First-principles data

formula  symmetry  case  functional  remark  result
W2NbGe2Si4  I4mm  (110) surface plane, 6.9 Å slab  r2SCAN+SOC  -  computed band gap 0.0 eV
tantalum tungsten oxide (Ta2WO6)  P4_2/mnm  (001) surface plane, 4.2 Å slab  hybrid DFT (HSE06)  -  WF 2.8 eV
Ba2Pt3AgSn4 intermetallic  P-4m2  -  mBEEF  -  density of states N(E) averaged over approximately E_F ± 0.4 eV 0.483 states/eV per atom
hafnium zinc carbide (Hf2ZnC)  P6_3/mmc  (10-10) surface plane, 8.4 Å slab  DFT (PBEsol)  -  density of states N(E) averaged over approximately E_F ± 0.2 eV 0.691 states/eV per atom
ordered Ga1.5Al0.5NP  R3m  -  r2SCAN+SOC  doubtful: it includes the strain energy of another functional's geometry  formation energy from the elements -0.4 eV/atom
Ca2Cu2PAs  P-6m2  neutral P vacancy, 24-atom cell  TM  doubtful: the cell isn't fully relaxed  density of states N(E) averaged over approximately E_F ± 0.4 eV 0.260 states/eV per atom
niobium titanium telluride (NbTi2Te6)  C2/m  -  r2SCAN+D3(BJ)  -  formation energy from the elements -0.7 eV/atom
Pt2PdTe4Se2  Cm  -  r2SCAN+D3(BJ)  -  atomic volume 23 Å³/atom